Simulation summary

crystal	case	theory	remark	result
TiN (100), bare	Mo(CO)6 adsorbed on a full inhibitor layer of 1,3-dimethylimidazol-2-ylidene (bound by IMe → C5H7N2* + ½ H2; 3.4 per nm²), 1.78 nm² periodic slab, gas held at 10 Pa	transition-state theory on optB88-vdW//r2SCAN+rVV10	not checked against measurements; its electronic state is in doubt; the adsorbed precursor is ionized, so this holds only at about one per cell; with estimated vibrations	log10 of the equilibrium fractional coverage by the intact molecule at 250 °C, ignoring reactions -3.6
Cu(111) (clean surface)	reaction [C4H9S]* + Ru(chd)(CO)3 → [C4H9S]Ru(chd)(CO)2* + CO (Ru(chd)(CO)3 = tricarbonyl(1,3-cyclohexadiene)ruthenium) at a full inhibitor layer of butanethiol (bound by BuSH → C4H9S* + ½ H2; 6.1 per nm²), 1.48 nm² periodic slab, gas held at 10 Pa	transition-state theory on optB88-vdW//r2SCAN+rVV10	not checked against measurements; from a constrained structure, not a true saddle; with estimated vibrations	log10 of the rate constant from the adsorbed state in s⁻¹ at 250 °C -57.4
OH-terminated monoclinic HfO2(-111) (2.3 terminal and 2.3 bridging OH nm⁻²)	reaction RuCp2 → Ru(C5H5)* + C5H5* (RuCp2 = bis(cyclopentadienyl)ruthenium), 1.31 nm² surface unit cell	optB88-vdW//r2SCAN+rVV10	r2SCAN+rVV10 missed its lab check on barriers; the adsorbed and transition states count from slightly different forms of the surface	reaction barrier from the adsorbed state 1.95 eV
Co(0001) (clean surface)	reaction CoCp(CO)2 → Co(C5H5)(CO)* + CO* (CoCp(CO)2 = dicarbonyl(cyclopentadienyl)cobalt) at a full inhibitor layer of acetylacetone (enol) (bound by Hacac → C5H7O2* + ½ H2; 2.7 per nm²), 1.47 nm² surface unit cell	optB88-vdW//r2SCAN+rVV10	not checked against measurements; from a constrained structure, not a true saddle; the inhibitors move aside, over an unknown barrier; the top may be a constrained point on the way into the layer	transition-state energy relative to the separated reactants 0.80 eV; increase in TS energy caused by the inhibitor, relative to the uninhibited surface, each at its best site 3.14 eV
Ru(0001) (clean surface)	bis(cyclopentadienyl)cobalt adsorbed on a full inhibitor layer of acetylacetone (enol) (bound by Hacac → C5H7O2* + ½ H2; 2.5 per nm²), less one molecule per cell,, 1.57 nm² surface unit cell	transition-state theory on optB88-vdW//r2SCAN+rVV10	not checked against measurements; with estimated vibrations	Arrhenius activation energy of molecular desorption at 250 °C 1.15 eV; log10 of the first-order rate constant for molecular desorption in s⁻¹ at 150 °C 2.8; log10 of the first-order rate constant for molecular desorption in s⁻¹ at 250 °C 5.4; log10 of the first-order rate constant for molecular desorption in s⁻¹ at 350 °C 7.2
amorphous Al2O3 surface with an OH density of 7.2 nm⁻²	reaction O-H* + SiH2Cl2 → O-SiH2Cl* + HCl, 1.11 nm² periodic slab, gas held at 10 Pa	transition-state theory on ωB97M-V//r2SCAN+rVV10	r2SCAN+rVV10 missed its lab check on sticking probabilities; a lower path may exist; an adduct forms first, over the path's highest saddle; includes a surface proton's move; one patch of a glass that a learned potential made; other bonds change too; the saddle covers only part of the step; the slab has a lower form	base-10 logarithm of the per-site net rate in s⁻¹ at 150 °C, assuming no competing reactions 3.9; base-10 logarithm of the per-site net rate in s⁻¹ at 250 °C, assuming no competing reactions 3.2; base-10 logarithm of the per-site net rate in s⁻¹ at 350 °C, assuming no competing reactions 2.6; base-10 logarithm of the per-site net rate in s⁻¹ at 450 °C, assuming no competing reactions 2.2
amorphous SiO2 with 4.1 OH per nm²	reaction O-H* + Mo(MeCp)(CO)2(NO) → O-Mo(CO)2(NO)* + MeCpH (Mo(MeCp)(CO)2(NO) = dicarbonyl(methylcyclopentadienyl)(nitrosyl)molybdenum) at a full inhibitor layer of acetic acid (bound by AcOH + OH* → C2H3O2* + H2O; 3.4 per nm²), less one molecule per cell,, 1.45 nm² cell	rev-vdW-DF2//r2SCAN+rVV10	not checked against measurements; one patch of a glass that a learned potential made; the slab has a lower form	energy of the adsorbed products relative to the separated reactants -0.21 eV; ΔE_rxn (separated reactants → separated products) 0.25 eV
W(110) (clean surface)	reaction Hf(NMe2)4 → Hf(NMe2)3* + NMe2* (Hf(NMe2)4 = tetrakis(dimethylamido)hafnium) at a full inhibitor layer of 1-octanethiol (bound by OctSH → C8H17S* + ½ H2; 6.1 per nm²), less one molecule per cell,, 1.48 nm² periodic slab, gas held at 10 Pa	transition-state theory on optB88-vdW//r2SCAN+rVV10	not checked against measurements; from a constrained structure, not a true saddle; the inhibitors move aside, over an unknown barrier; with estimated vibrations	log10 of the rate constant from the adsorbed state in s⁻¹ at 250 °C -64.6
amorphous MoO3 with 4.1 OH per nm² (a model of molybdenum's native oxide)	reaction Ru(EtCp)2 → C14H17Ru* + H* (by C-H scission; Ru(EtCp)2 = bis(ethylcyclopentadienyl)ruthenium) at a full inhibitor layer of aniline (bound by aniline + OH* → C6H6N* + H2O; 2.7 per nm²), 1.46 nm² cell	rev-vdW-DF2//r2SCAN+rVV10	not checked against measurements; from a constrained structure, not a true saddle; one patch of a glass that a learned potential made	transition-state energy relative to the separated reactants 0.71 eV; reaction barrier from the adsorbed state 1.54 eV; increase in TS energy caused by the inhibitor, relative to the uninhibited surface, each at its best site 0.46 eV